Computed values

AuAlGa (space group F-43m) was studied in PBEsol, where its average volume per atom equals 18.2 Å3/atom. Within PBE, SnZrCa₂O₆ (space group #123) (keeping the Pb₂ZrSnO₆ lattice) is found to have an average distance from each atom to its closest neighbor of 2.235 Å and a ⟨dNN⟩ (Ca site, 12-fold coordination) of 2.940 Å. CoMnSc (space group #38) was studied in MACE-MPA-0 (machine-learned potential), where its average volume per atom equals 13.9 Å3/atom. Within PBEsol, ZrTa2W2C5 (space group Imm2) is found to have a calculated energy gap of 0.00 eV. PtS2 (space group P-3m1) (-0.8% uniaxial strain along [1-100]) was studied in LDA, where its calculated energy gap equals 0.00 eV. As measured, unstrained PtS2 (P-3m1) has a band gap of 0.95 eV (layer-type structure). Within PET-OMAD-S (machine-learned potential), In₂Sc₂YN₅ (space group #160) is found to have an elastic tensor component C44 of 83.91 GPa, a Poisson's ratio from the Hill-averaged bulk and shear moduli of 0.260, an aggregate compressional wave velocity VP of 6.964 km/s, a transverse wave speed cT in a polycrystalline solid of 3.964 km/s and a Debye temperature from elastic wave velocities of 568.0 K. Within PBE, WGe2SiO8 (space group Immm) (+1.2% biaxial strain in the (001) plane) is found to have an average volume per atom of 10.1 Å3/atom. Within PBE, TaAlCa₂O₆ (space group #123) (remark: doubtful) is found to have a conduction-band effective mass of 0.41 m₀. Within PBE, Nb₂VGeSi₅ (space group #107) (external pressure of 9 GPa) is found to have an average volume per atom of 13.8 Å3/atom. Within PBE, SrMgS2 (space group R-3m) (-1% uniaxial strain along [11-20]) is found to have an average volume per atom of 22.4 Å3/atom. Within PET-OMat-S (machine-learned potential), VTiBa₂S₆ (space group #164) (+0.75% isotropic strain within the (0001) plane) is found to have an average volume per atom of 23.0 Å3/atom. ordered Ga₀.₇₅Al₀.₂₅N (space group #215) (uniaxial [111] strain of +0.5%) was studied in rSCAN, where its average volume per atom equals 11.4 Å3/atom. Within HSE06@PBE, Zn₂PI (space group #160) is found to have a calculated smallest valence-to-conduction band gap at the same k-point of 1.812 eV. ordered Ni₃Ge₀.₅Si₀.₅ (space group #123) ((001)-plane biaxial strain: +2%, cell clamped out of plane) was studied in PBEsol (remark: doubtful: the average over energy may be far from the value at the Fermi level itself, and can even change the other way), where its density of states within about 0.2 eV of the Fermi energy equals 0.480 states/eV per atom. Within PBEsol+D3(BJ), GaAs is found to have a direction-averaged hole mass mh (harmonic mean) of 0.054 m₀. Measurements on GaAs (F-43m) find a hole mass of 0.48 m_e (zincblende, 298 K). Pt₃ScB (space group #221) was studied in PET-MAD-S 1.6 (machine-learned potential), where its formation energy equals -0.68 eV atom⁻¹. Within PBE, Cd3Zn3C2Te2 (space group Cmm2) (+1.2% biaxial strain in the (001) plane) is found to have a maximum distance from Te to its first-shell neighbors of 2.926 Å and an εzz (z normal to the (001) plane) of -1.100 %. Within PBE+D3(BJ), MoSeTe (space group #187) is found to have a bulk modulus B0 of 51 GPa. Y₂PTe₂S (space group #164) was studied in SevenNet-0 (machine-learned potential) (remark: doubtful: it relaxed to a cell whose proportions differ from the given one's by over 8%), where its formation energy equals -1.07 eV atom⁻¹. orthorhombic ZnSiN₂ (+1.5% strain along the [100] axis, no transverse cell relaxation) was studied in PBEsol (remark: without LO-TO splitting), where its highest phonon wavenumber at q = 0 (without LO–TO splitting) equals 911 cm⁻¹. Na4SSe (space group P4/mmm) (-2% biaxial strain in the (001) plane) was studied in r2SCAN+D3(BJ), where its calculated smallest valence-to-conduction band gap at the same k-point equals 2.929 eV. Within GFN1-xTB (tight binding), SnSi11 (space group R3) (+4.5% biaxial strain in the (0001) plane) is found to have a strain energy of 44.62 meV per atom and a mean in-plane stress σ∥ (positive = tensile) of 6.301 GPa. Nb₂ScKO₆ (space group #123) (external pressure of 10 GPa) was studied in PBE, where its average volume per atom equals 12.2 Å3/atom. Within rev-vdW-DF2, TaWS₄ (space group #164) is found to have an average volume per atom of 18.8 Å3/atom. VTaHfN₃ (space group #156) was studied in PET-OMat-S (machine-learned potential), where its lowest optical phonon frequency at Γ (imaginary shown as negative) equals 95.31 cm⁻¹. Within PET-OMat-S+D3(BJ) (machine-learned potential), CuAgF₄ (space group #14) (sheared by +1.2% between the [001] and [010] axes) is found to have a strain energy of 0.038 meV per atom and a tangential stress of 0.076 GPa. Within PBEsol, ordered In₁.₅Al₀.₅O₃ (space group #146) is found to have an average volume per atom of 11.6 Å3/atom. Within LDA, NbO₂ (space group #141) (-1.5% isotropic strain within the (110) plane) is found to have a density of states within about 0.2 eV of the Fermi energy of 0.246 states/eV per atom, a strain energy of 4.576 meV per atom and a mean in-plane stress σ∥ (positive = tensile) of -4.433 GPa. Ga₅InAsSb₅ (space group #8) was studied in r²SCAN, where its cell parameter a equals 18.85 Å, its lattice constant b equals 4.338 Å, its c lattice constant equals 8.691 Å, its crystallographic density Dx equals 5.511 g/cm³, its average distance from each atom to its closest neighbor equals 2.609 Å and its angle β between the conventional lattice vectors a and c equals 103.3 deg. SnHfO₄ (space group #65) (uniaxial [100] strain of -2.4%) was studied in PBEsol (remark: without LO-TO splitting), where its highest phonon wavenumber at q = 0 (without LO–TO splitting) equals 787 cm⁻¹. Within PBE+U, CrLiCsO₄ (space group #216) is found to have a lowest optical phonon frequency at Γ (imaginary shown as negative) of -42.31 cm⁻¹. Within Stillinger-Weber (force field), wurtzite ZnSe (space group P63mc) (-1.2% biaxial strain in the (10-10) plane) is found to have a lowest optical phonon frequency at Γ (imaginary shown as negative) of 75.26 cm⁻¹.